Within HSE06, WAs2 in C2/m is found to have a calculated band gap with spin-orbit coupling of 0.00 eV.
Within r2SCAN, Sc6Co5Ga in Immm is found to have an energy of formation of -0.4 eV/atom.